Computed values

Task: estimate the r2SCAN on r2SCAN+rVV10 geometries result for a free-standing (100) film of 6 cation layers cut from polar orthorhombic (Pca21) Hf0.5Zr0.5O2 (polar axis c, Hf and Zr in alternate planes, 1×2 cell, bare, doped with 2 Sc for Hf and 1 O vacancy per 51 Å² cell, dopants in the outermost cation layer at the face with the lower vacuum level before doping) (remark: the same calculation in r2SCAN+rVV10 missed its lab check; the doped film is only metastable with the dopants in the middle; includes a rearrangement of a face with the dopants in the middle).
Answer: energy of segregation from the centre of the film (negative if favourable) -0.597 eV per Sc

Q: What does DFT-HSE06 give for O-deficient site (V_O) with added N close to the a-Al2O3/a-InGaZnO4 interface (2.4 Å into the amorphous InGaZnO4 from interface 1) (remark: one site in one model; the defect moves or rebonds away from this site; this method missed its lab check)?
A: The isotropic hyperfine coupling constant A_iso of the 14N nucleus with the most spin density, charge state +4 is 43.4 MHz.

Q: What does DFT-r2SCAN give for an O atom (bonded to 2 In and 1 Ga; 3.46 Å from the defect) at an O vacancy with one H 2.8 Å away (charge -1; as H on metal; the missing O was bonded to 2 In and 2 Ga; the metals nearest to the vacant site are In at 1.8 Å, Ga at 1.9 Å, In at 2.2 Å, Ga at 2.5 Å and Ga at 3.6 Å) in amorphous InGaO_x (In/Ga = 2/1) (remark: such values missed their lab check; a learned potential made the glass; metals trap two of the electrons, and in HSE06 such forms are almost never as stable as charge +1; includes a lasting rearrangement of the glass)?
A: The electric quadrupole coupling constant C_Q of the O-17 nucleus is 5.73 MHz and the ηQ is 0.09.

Task: estimate the rev-vdW-DF2 result for SiH2Cl adsorbed on Si-terminated IrSi(011) (b < a < c) precovered with 5.1 F nm⁻² (1.57 nm² cell).
Answer: q_ads (Bader) 0.53 e, ΔΦ_ads -0.22 eV and ω_max of the adsorbate (harmonic) 2222 1/cm

Q: What does DD-RSH-CAM give for Au on Zr's site in Pb2ZrTiO6 in R3m (remark: this charge state isn't settled)?
A: The shortest Au–O separation, defect charge -1 is 1.96 Å, the displacement of Au from the lattice site in charge state -1 is 0.24 Å, the shortest Au–O separation, defect charge -2 is 1.95 Å, the displacement of Au from the lattice site in charge state -2 is 1.08 Å, the shortest Au–O separation, defect charge -3 is 1.95 Å and the displacement of Au from the lattice site in charge state -3 is 1.18 Å.

Q: What does DFT-HSE06 give for substitutional Si on the Hf site near the interface of orthorhombic Hf0.5Zr0.5O2(100) on amorphous SiO2 (0.1 Å into the amorphous SiO2 from interface 1, at a site bonded to 6 O) (remark: one site in one model; a metastable level; includes a wider rearrangement of the stack; not converged with the cell's size; this method missed its lab check; includes rebonding)?
A: The unrelaxed -2 → -1 transition level above the valence band of orthorhombic Hf0.5Zr0.5O2 is 0.62 eV, the E_relax after vertical transition (-2 → -1) is 3.97 eV and the ΔQ = (Σ mi ΔR_i²)^½ between charge states -1 and -2 is 14.6 amu^½ Å.

Q: What does DFT-r2SCAN give for near-interface N_O plus H in an a-SiO2/a-InGaZnO4 stack (1.3 Å into the amorphous SiO2 from interface 1) (remark: one site in one model; this method missed its lab check)?
A: The N–H bond length in charge state 0 is 1.019 Å, the harmonic N-H bond-stretching frequency, q = 0 is 3469 1/cm, the anharmonic ν̃(N–H) stretch, charge state 0 is 3327 1/cm, the harmonic N-D stretch wavenumber at charge state 0 is 2535 1/cm and the anharmonic ν(N-D), q = 0 is 2458 1/cm.

Q: What does rev-vdW-DF2 give for the band of the C-H stretch of CH2 bonded to C and two Ru (the lower in wavenumber of 2 such; 2 modes per cell) at the reacting site after the step Et* → CH2=CH2* + H* (earlier: Et is adsorbed alone) on clean (0001) surface of ruthenium (1.0 nm² cell) (remark: such values missed their lab check in r2SCAN+rVV10; the product may have lower forms)?
A: The mean harmonic wavenumber weighted by IR intensity is 2434 1/cm.

Task: estimate the harmonic transition-state theory on optB88-vdW//rev-vdW-DF2 result for CH3C(O)2CC(O)O* dissociation into CH3C(O)O* and CC(O)O* on Rh(100) (remark: the same calculation in rev-vdW-DF2 missed its lab check on barriers).
Answer: log10(kf/s⁻¹) at 200 °C 6.5, log10(kf/s⁻¹) at 300 °C 7.8, log10(kf/s⁻¹) at 400 °C 8.7 and lg(k_rev/s⁻¹) at 300 °C, site-normalised, unit coverages -1.7

Task: estimate the DFT-r2SCAN result for C on O's site with added H near the interface of amorphous Al2O3 on bixbyite In2O3(001) (0.4 Å into the amorphous Al2O3 from interface 1) (remark: one site in one model; the passivant doesn't stay bonded at the defect; its depth differs with its charge; this method missed its lab check).
Answer: O–H bond length in charge state +7 0.974 Å, harmonic O-H bond-stretching frequency, q = +7 3612 1/cm, anharmonic ν̃(O–H) stretch, charge state +7 3431 1/cm, harmonic O-D stretch wavenumber at charge state +7 2630 1/cm and anharmonic ν(O-D), q = +7 2533 1/cm

Q: What does rev-vdW-DF2 give for the band of the antisymmetric Mo-Cl stretch of Cl bonded to Mo and W (one mode per cell) at the reacting site after the step MoCl5 → MoCl4* + Cl* on clean (110) surface of tungsten (1.1 nm² cell) (remark: the product may have lower forms)?
A: The mean bond distance of the stretching bonds is 2.439 Å.

Q: What does rev-vdW-DF2 give for the SiH2I–I bond-breaking step SiH2I2* → SiH2I* + I* on Si-terminated NbSi2(10-12) with 7.8 CH3O nm⁻² preadsorbed (1.53 nm² cell) (remark: not checked against measurements; the surface itself rearranges; it may split as it lands; the layer rearranges into a higher form than its reference, and a lower one may exist; an adsorbed state may be short-lived)?
A: The reaction energy for separately adsorbed reactants and products is 0.76 eV.

Task: estimate the RPBE at r2SCAN's lattice result for P on Te's site next to a vacancy of Cd in zinc-blende CdTe in F-43m (charge -2, C3v symmetry, local vibrational mode: the 2nd highest of 2) (remark: may lie within the host's longitudinal optical band).
Answer: harmonic mode frequency ω (64-site supercell, Brillouin zone sampled at one point) 167 1/cm

Q: What does DFT-r2SCAN give for solute Co atoms in ScAl in Pm-3m (rich limits set by the pure elements or spontaneous vacancies, ignoring other compounds) (remark: this method missed its lab check; this route is in doubt)?
A: The Sc-rich equilibrium activation enthalpy of diffusion via V_Al, with its most stable site as the zero of energy is 3.29 eV and the Q (V_Al mechanism, equilibrium, Al-rich, from the most stable site) is 4.33 eV.

Task: estimate the RPBE result for O at a vacancy of Pt near Pt on Al's site in PtAl2 in Fm-3m (remark: not checked against measurements).
Answer: formation energy relative to that of interstitial O next to a vacancy of Al -0.90 eV

Task: estimate the PBE0-D3(BJ) on r2SCAN+rVV10 geometries result for the reaction La-O + CH3OH → La-OCH3 + H-O of one molecule with one La-O bond in vitreous LaAlO3 (at one 2.79 Å bond picked for a low transition state, with the attacked La bonded to 6 O, and the leaving O to 4 La at angles of 87°, 127° and 130° to the bond) (remark: the same calculation in r2SCAN+rVV10 missed its lab check on reaction energies; a learned potential made the glass; other bonds change too; the search is unsure in glasses with a metal; the molecule falls apart with no barrier; the attacked bond doesn't fully break).
Answer: reaction energy relative to the gas-phase molecule and the pristine glass (negative = exothermic) -1.15 eV